Computed values

r2SCAN+rVV10 predicts that C7H6AgNO2 (space group Pna21) has a C44 of 13.1 GPa, a C55 of 6.3 GPa and a C66 of 4.9 GPa.
DFT-r2SCAN gives Sc5BS4 (space group I4/m) a C11 of 207 GPa, a C12 of 50.2 GPa, a C13 of 36.8 GPa, a C33 of 256 GPa, a C44 of 63.4 GPa and a C66 of 71.3 GPa.